First-principles data

HSE06 gives a sulfur–vacancy defect pair (S(C)–V(Si)) in 4H-SiC (4H polytype, charge +1, spin 3/2, on the hexagonal site of Si and the quasi-cubic site of C, about Cs symmetry, nucleus: Si with 4 C at 1.84 to 1.89 Å, 1.84 Å from the atom with the most spin, mean of 4 alike) (remark: a state with opposed spins is lower; the ground state is unsure) a net unpaired spin inside the atomic Voronoi polyhedron of 0.009 electrons, a s contribution to the site's PAW-sphere spin magnetisation of -0.004 electrons, an atomic p spin population ρp (PAW sphere) of -0.008 electrons and an atomic d spin population ρd (PAW sphere) of 0.011 electrons.